DFT results

rhombohedral LiInO$_2$ [R-3m, #166] was studied in DFT (PBEsol), where its mean electron mass equals 0.32 m_e.

Within DFT (r2SCAN), KRb3AuICl2 [Pm] is found to have a mean electronic relative permittivity of 2.706 and a long-wavelength refractive index (mean over directions) of 1.645.

tetragonal K$_2$NaLiSe$_2$ [P-4m2, #115] was studied in DFT (PBEsol), where its energy of formation equals -1.13 eV/atom.

Within optB88-vdW, rhombohedral InAl$_3$P$_2$Sb$_2$ [R3m, #160] is found to have an energy of formation of -0.35 eV/atom.

Within DFT (r2SCAN), rhombohedral LaCuGe$_2$ [R-3m, #166] is found to have an energy of formation of -0.51 eV/atom.

Within hybrid DFT (HSE06), BeCd4Se3Te2 [Imm2] is found to have a calculated smallest direct gap of 1.397 eV and a hole mass (harmonic mean over directions) of 0.288 m_e.

tetragonal SrAuAl$_3$ [I4mm, #107] was studied in DFT (PBEsol) (remark: doubtful), where its Drude plasma energy (along c) equals 5.295 eV.

orthorhombic VWCN [Pmn2$_1$, #31] (keeping the NbWCN lattice) was studied in PBEsol+DMFT, where its largest lasting moment of a d shell in the paramagnet equals 0.039 μB, its largest instantaneous moment of a d shell equals 1.735 μB and its mass enhancement of the quasiparticles equals 1.166.

Ag3AsS4 [I-42m] was studied in HISS (remark: doubtful), where its hole mass (harmonic mean over directions) equals 0.896 m_e.

Within r²SCAN+D3(BJ), ZrPtSSe3 [P3m1] is found to have a lattice constant a of 3.712 Å, a lattice constant c of 11.51 Å, a density of 6.714 g/cm³, a mean distance to the nearest neighbour of 2.556 Å, a shortest distance from Zr to its first shell of neighbours of 2.559 Å and a longest distance from Zr to its first shell of neighbours of 2.689 Å.

SnVAsO6 [P312] was studied in DFT (r2SCAN) (remark: not the ground state), where its lattice constant a equals 4.955 Å, its lattice constant c equals 4.402 Å, its density equals 6.041 g/cm³ and its mean distance to the nearest neighbour equals 1.889 Å.

Within DFT (r2SCAN), cubic AuAgSn [F-43m, #216] is found to have an elastic constant C44 of 9.18 GPa, a Poisson's ratio (Hill average) of 0.461, a longitudinal speed of sound in a polycrystal of 2.990 km/s, a transverse speed of sound in a polycrystal of 0.803 km/s and an elastic Debye temperature of 96.84 K.

Within PET-OMat-S (machine-learned potential), cubic Rh$_6$SnSb [Fm-3m, #225] (remark: without LO-TO splitting) is found to have a top optical phonon of 220 cm-1.

Within PET-OMat-S (machine-learned potential), SrScZn4 [Pmmm] (on the lattice of CaScZn4) is found to have a lowest optical phonon at the zone centre (negative if imaginary) of 82.58 cm⁻¹.

monoclinic Mg$_2$HfO$_4$ [C2/m, #12] (ε$_{biax}$ = -2.25% in the (100) plane) was studied in r²SCAN+D3(BJ), where its mean electronic relative permittivity equals 3.203 and its long-wavelength refractive index (mean over directions) equals 1.790.

Within DD-r²SCANH, orthorhombic Ga$_3$AlP$_2$As$_2$ [Pmm2, #25] (at p = 0.5 GPa) is found to have a calculated smallest direct gap of 2.260 eV.

trigonal Hf$_3$Si$_5$C$_8$ [P3m1, #156] was studied in SCAN, where its calculated band gap equals 0.97 eV.

Within r²SCAN+D3(BJ), SO2 [P1] (at 0.5 GPa) is found to have a calculated smallest direct gap of 3.256 eV.

Within PET-OMat-S (machine-learned potential), MgCdZnSe3 [Cm] is found to have a volume of 26.8 Å³/atom.

Within DFT (r2SCAN), KPbTlBr6 [P312] is found to have a mean electron mass of 0.95 m_e.

Na2TlPSe4 [I-42m] (at 4 GPa) was studied in DFT (LDA), where its lowest optical phonon at the zone centre (negative if imaginary) equals -39.05 cm⁻¹, its mean electronic relative permittivity equals 8.033, its long-wavelength refractive index (mean over directions) equals 2.834 and its birefringence (extraordinary less ordinary index) equals 0.251.

Within HSE03, alpha-ZrSi [Pnma, #62] is found to have a density of states within about 0.4 eV of the Fermi level of 0.255 states/eV per atom.

rhombohedral Sb$_3$Se$_2$ [R-3m, #166] was studied in DFT (r2SCAN) (remark: without LO-TO splitting), where its top optical phonon equals 184 cm-1.

Within PET-OMat-S (machine-learned potential), tetragonal La$_3$AuGa$_2$ [P4/mmm, #123] is found to have a volume of 26.9 Å³/atom.

rhombohedral BeZn$_4$SeTe$_4$ [R3m, #160] was studied in hybrid DFT (HSE06), where its calculated band gap equals 1.84 eV.

AlGaS2F2 [Pm] was studied in vdW-DF-C09, where its volume equals 19.0 Å³/atom.

monoclinic CoPtSe$_4$ [P2/m, #10] (-1.5% uniaxial strain parallel to [010]) was studied in rVV10, where its density of states within about 0.2 eV of the Fermi level equals 0.402 states/eV per atom, its energy relative to the unstrained cell equals 1.724 meV/atom and its uniaxial stress, positive in tension equals -1.738 GPa.

tetragonal W$_2$IrRh [P4/mmm, #123] was studied in PET-OMat-S (machine-learned potential), where its lowest optical phonon at the zone centre (negative if imaginary) equals 108.6 cm⁻¹.

monoclinic Mg$_3$ZnS$_2$Te$_2$ [C2, #5] was studied in hybrid DFT (HSE06), where its calculated band gap equals 3.10 eV.

orthorhombic La$_2$MnCoSi$_6$ [Amm2, #38] was studied in r²SCAN+rVV10, where its energy of formation equals -0.53 eV/atom.

Within rVV10, monoclinic Pb$_4$S$_3$O [Pm, #6] is found to have a density of 7.367 g/cm³, a mean distance to the nearest neighbour of 2.674 Å, a lattice constant a of 6.002 Å, a lattice constant b of 5.885 Å, a lattice constant c of 6.006 Å and a β of the conventional cell of 91.08 °.

trigonal PdAuIn$_2$ [P-3m1, #164] (ε$_{biax}$ = -1.5% in the (0001) plane) was studied in DFT (r2SCAN) (remark: without LO-TO splitting), where its top optical phonon equals 182 cm-1.